The point defect Hf_Zr (site 1 of 2) in ZrNiSi (Imm2, orthorhombic) (on 1 of 8 sublattice sites) was studied in r²SCAN, where its mean density of states in a window of roughly ±0.4 eV centred on E_F equals 0.538 states/eV per atom.

BaSr3O8 (Pmm2) was studied in MGGAC, where its computed bandgap energy equals 3.21 eV.

In substituting for Al (site 1 of 3) in GaAl3Sb4 (I-42m) (1 in 12) was studied in HSE06, where its computed maximum bandgap in the neighbourhood of the Fermi energy equals 1.341 eV and its computed highest occupied to lowest unoccupied eigenvalue gap equals 1.341 eV.

a K3LaBr6(11-20) slab (R-3, rhombohedral) (t_film = 4.1 Å) was studied in r²SCAN, where its surface energy σ equals 0.25 J/m².

Within r²SCAN, YMn2GeSi (I4mm, tetragonal) is found to have a mean density of states in a window of roughly ±0.2 eV centred on E_F of 0.513 states/eV per atom, a spin polarization around the Fermi energy of -36.74 % and a largest local spin magnetic moment μ_spin of 2.392 μB.

Within rVV10, TaNb5C3Se6 (Cm, monoclinic) is found to have a mean density of states in a window of roughly ±0.4 eV centred on E_F of 0.268 states/eV per atom and an alloy formation enthalpy from the R-3m parent compounds Nb2CSe2 and Ta2CSe2 of -1.668 meV per atom.

The neutral point defect Cd_Zn in Mg3CdZn2O6 (C222, orthorhombic) (24-atom host supercell) was studied in r²SCAN, where its average displacement of first-nearest-neighbor atoms away from the defect site equals 0.165 Å and its maximum host-atom displacement equals 0.181 Å.

Within r²SCAN, the point defect Co_V in VIn2AlO6 (R3, rhombohedral) (on 1 of 4 sublattice sites) is found to have a substitutional energy of 3.25 eV.

Within r²SCAN, the (001) surface of Ti6CN2 (P42/mnm) (9.1 Å film) is found to have an average nearest-neighbor distance of 2.013 Å, a vertical distance between the film's topmost and bottommost nuclei of 7.463 Å and a shortest interatomic distance d_min of 1.908 Å.

Within PBEsol, the neutral point defect V_Ag (site 1 of 3) in MgY4Ag5 (P4/mmm, tetragonal) (40-atom host supercell) is found to have a mean density of states in a window of roughly ±0.4 eV centred on E_F of 0.799 states/eV per atom.

The neutral point defect Al_La in LaMnAl3 (Pm-3m, cubic) (40-atom cell, μ_i = μ_i(pure element)) was studied in N12, where its E_form equals 3.78 eV.

Within HSE06, In3Al5N8 (Cm) is found to have a computed maximum bandgap in the neighbourhood of the Fermi energy of 2.829 eV and a computed highest occupied to lowest unoccupied eigenvalue gap of 2.829 eV.

The point defect Ga_Al in Zr2Al2Si2C5 (R-3m, rhombohedral) (Ga doping level: 25%) was studied in r²SCAN, where its lattice parameter a equals 3.280 Å, its lattice parameter c equals 40.91 Å, its average distance from the dopant site to its 3 nearest neighbors equals 1.933 Å and its volume change per atom equals 0.746 %.

Ge2SiN4 (I-42d, tetragonal) was studied in r²SCAN, where its computed maximum bandgap in the neighbourhood of the Fermi energy equals 3.127 eV and its computed highest occupied to lowest unoccupied eigenvalue gap equals 3.127 eV.

Within HSE06, a neutral O vacancy (next to 2 Al) in LaAlGeO5 (C2/c) (32-atom cell) is found to have a maximum host-atom displacement of 0.041 Å.

Within PBEsol, a MgCd2S3(100) slab (Cmc21, orthorhombic) (t_film = 18.4 Å) is found to have a VBM depth below vacuum of 6.36 eV.